Computed values

At the r²SCAN+U level, dittmarite-type KMnPO4·H2O shows a ΔHf of -2.1 eV atom⁻¹.

At the r2SCAN meta-GGA level, HfPt4 (I4/m) shows a ΔHf of -0.8 eV atom⁻¹.

According to r2SCAN meta-GGA, Pd2MnIn (Fm-3m) has a ΔHf of -0.6 eV atom⁻¹.

According to HSE06+D3, NaZn2InTe4 (I-42m) has a ΔHf of -0.5 eV atom⁻¹.

According to rev-vdW-DF2, BiSb2Te4 (R-3m) has a ΔHf of -0.1 eV atom⁻¹.

According to r2SCAN meta-GGA, Zr2Be17 (R-3m) has a ΔHf of -0.3 eV atom⁻¹.

At the r2SCAN meta-GGA level, K3Zn2O4 (C2/c) shows a ΔHf of -1.4 eV atom⁻¹.

According to r2SCAN meta-GGA, rutile-type FeO2 has a ΔHf of -1.4 eV atom⁻¹.

At the r2SCAN meta-GGA level, V3PdCu (I4mm) shows a ΔHf of -0.1 eV atom⁻¹.

According to r2SCAN meta-GGA, SrLa8Ir4 (C2/m) has a ΔHf of -0.6 eV atom⁻¹.

According to r2SCAN meta-GGA, MgHf2N3 (P-3m1) has a ΔHf of -1.7 eV atom⁻¹.

According to r2SCAN meta-GGA, ThZr2Co9 (R-3m) has a ΔHf of -0.1 eV atom⁻¹.

At the r2SCAN meta-GGA level, chalcopyrite BeSnP2 shows a ΔHf of -0.3 eV atom⁻¹.

According to r²SCAN+rVV10, Cu2SiS3 (Imm2) has a ΔHf of -0.5 eV atom⁻¹.

According to HSEsol, BaSrPrNbO6 (P-1) has a ΔHf of -3.2 eV atom⁻¹.

At the r²SCANh level, zinc-blende InAs (F-43m) shows a ΔHf of -0.4 eV atom⁻¹. Experimentally, it has a formation enthalpy of -57.7 kJ/mol (ZnS type, 298 K).

At the r2SCAN meta-GGA level, Nb6InBi (Pm-3) shows a ΔHf of 0.0 eV atom⁻¹.

According to r²SCAN+rVV10, La3GeTe2 (Immm) has a ΔHf of -1.6 eV atom⁻¹.

At the vdW-DF-cx level, LiBa2Cu (P6_3/mmc) shows a ΔHf of 0.0 eV atom⁻¹.

According to r²SCAN+rVV10, ZrPdCu (I4mm) has a ΔHf of -0.5 eV atom⁻¹.

According to r²SCAN+rVV10, MgZnSi2P4 (I-4) has a ΔHf of -0.4 eV atom⁻¹.

At the DFT (PBEsol) level, Laves phase Ti2Ni3Si shows a ΔHf of -0.7 eV atom⁻¹.

At the r2SCAN meta-GGA level, Ta6V3Ni3C2 (Imm2) shows a ΔHf of -0.4 eV atom⁻¹.

According to r2SCAN meta-GGA, Sc17Ir6VO36 (P1) has a ΔHf of -3.0 eV atom⁻¹.